Calculated properties

According to LDA, Al5Ga3N7As (R3m, no. 160) (remark: doubtful: it includes the strain energy of another functional's geometry) has an E_form of -1.2 eV per atom. At the HSE06 level, Pb2GaNbO6 (Fm-3m) shows an E_form of -1.9 eV per atom. According to rev-vdW-DF2, MoZr3Se2Te6 (P2/m, no. 10) has an E_form of -0.8 eV per atom. Measurements on TiS2 (α, P-3m1) find a formation enthalpy of -97.3 kcal/mol (298 K). According to LDA, spinel titanium disulphide has an E_form of -1.5 eV per atom. At the r2SCAN level, BiCa4Te2Br (Cmme, no. 67) shows an E_form of -1.7 eV per atom. According to BLYP, Ga5InHg2Sr2 (C2, no. 5) has an E_form of -0.4 eV per atom. At the PET-OMat-S (machine-learned potential) level, SnCdPbTe3 (P3m1, no. 156) shows an E_form of -0.3 eV per atom. According to HSE06, CoCu2In3 (P-3m1) (remark: doubtful: it includes the strain energy of another functional's geometry) has an E_form of 0.2 eV per atom. According to r2SCAN, Mg2CuGaSe4 (Ama2) has an E_form of -1.0 eV per atom. According to r2SCAN, Pb2Ag2Sr (P4/nmm, no. 129) has an E_form of -0.3 eV per atom. At the r2SCAN level, NiCo2Sn2 (Pmma) (remark: doubtful: it includes the strain energy of another functional's geometry) shows an E_form of 0.0 eV per atom. According to HSE06, Cu7CdS5Se3 (P3m1, no. 156) (remark: doubtful: it includes the strain energy of another functional's geometry) has an E_form of -0.1 eV per atom.